Computed values

Crystal, Space group, Functional, Bandwidth × quantum efficiency [GHz], Quantum efficiency η at λ = 850 nm [%]
HgAsP, R3m, "a photodiode's simulation (drift-diffusion, with HSE06's gap and carriers and r2SCAN+rVV10's spectrum)", 0.00, 0.00